Calculated properties

Within ωB97M-V//ωB97X-D3(BJ), e + SiHFCl2 → H + SiFCl2+ + 2e (dissociative ionization, gas phase) (remark: not checked against measurements) is found to have a thermochemical threshold energy at 0 K of 12.08 eV. Within B2GP-PLYP-D3(BJ)//ωB97X-D3(BJ), the gas-phase reaction of In(OAc) with a free electron to produce In and the OAc⁻ anion (remark: not checked against measurements) is found to have a thermochemical threshold energy at 0 K of 1.23 eV. Within CCSD(T)//ωB97X-D3(BJ), dissociative electron attachment to gas-phase AlH(OH) yielding H⁻ and Al(OH) (remark: not checked against measurements) is found to have a thermochemical threshold energy at 0 K of 0.73 eV. gas-phase NH2⁺ formation via e⁻ + RuCl2(NH2) → RuCl2 + NH2⁺ + 2e⁻ was studied in ωB97M-V//ωB97X-D3(BJ) (remark: not checked against measurements), where its thermochemical threshold energy at 0 K equals 13.29 eV. Within B2GP-PLYP-D3(BJ)//ωB97X-D3(BJ), the gas-phase ion-pair formation e⁻ + LuMe → Lu⁺ + CH3⁻ + e⁻ (remark: not checked against measurements) is found to have a thermochemical threshold energy at 0 K of 8.41 eV. Within ωB97M-V//ωB97X-D3(BJ), the gas-phase ion-pair formation e⁻ + LaH(OMe)2 → LaH(OMe)⁺ + OCH3⁻ + e⁻ (remark: not checked against measurements) is found to have a thermochemical threshold energy at 0 K of 8.44 eV. Within ωB97M-V//ωB97X-D3(BJ), dissociative ionization of gaseous WClBr into WBr + Cl⁺ + 2 e⁻ by electron impact (remark: not checked against measurements; a ground state's spin is unsure) is found to have a thermochemical threshold energy at 0 K of 17.54 eV. Within ωB97M-V//ωB97X-D3(BJ), the gas-phase ion-pair formation e⁻ + MgCp → Mg⁺ + Cp⁻ + e⁻ (remark: not checked against measurements) is found to have a thermochemical threshold energy at 0 K of 7.62 eV. the gas-phase dissociative ionization e⁻ + Rh(Me-amd)(C2H4)2 → Rh(C2H4)2 + Me-amd⁺ (rearranged) + 2 e⁻ (Me-amd: N,N'-dimethylacetamidinato) was studied in ωB97M-V//ωB97X-D3(BJ) (remark: not checked against measurements), where its thermochemical threshold energy at 0 K equals 11.33 eV. the gas-phase ion-pair formation e⁻ + Zr(MeCp)2Me(OMe) → Zr(MeCp)Me(OMe)⁺ + MeCp⁻ + e⁻ was studied in ωB97M-V//ωB97X-D3(BJ) (remark: not checked against measurements), where its thermochemical threshold energy at 0 K equals 8.11 eV. the gas-phase dissociative electron attachment e⁻ + IrCp(CO)(SMe2) → Ir(CO)(SMe2)⁻ + Cp was studied in B2GP-PLYP-D3(BJ)//ωB97X-D3(BJ) (remark: not checked against measurements), where its thermochemical threshold energy at 0 K equals 2.72 eV. the gas-phase dissociative electron attachment e⁻ + Si(OH)2(OEt) → Si(OH)2 + OEt⁻ was studied in r2SCAN-D4//ωB97X-D3(BJ) (remark: not checked against measurements), where its thermochemical threshold energy at 0 K equals 1.41 eV. Within r2SCAN-D4//ωB97X-D3(BJ), the gas-phase dissociative electron attachment e⁻ + BMe2(PH3) → BMe(PH3)⁻ + CH3 (remark: not checked against measurements) is found to have a thermochemical threshold energy at 0 K of 3.41 eV. Within CCSD(T)//ωB97X-D3(BJ), the gas-phase dissociative electron attachment e⁻ + Te(vinyl)Cl → Te(vinyl) + Cl⁻ (remark: not checked against measurements) is found to have a thermochemical threshold energy at 0 K of -0.95 eV. the gas-phase dissociative electron attachment e⁻ + SiMe(OSiH3) → Si(OSiH3)⁻ + CH3 was studied in PBE0-D3(BJ)//ωB97X-D3(BJ) (remark: not checked against measurements), where its thermochemical threshold energy at 0 K equals 2.20 eV. dissociative electron ionisation of an isolated CH3CF=CH2 molecule into H⁺, neutral CH3CFCH and 2 outgoing electrons (parent molecule: 2-fluoropropene) was studied in CCSD(T)//ωB97X-D3(BJ), where its thermochemical threshold energy at 0 K equals 18.50 eV.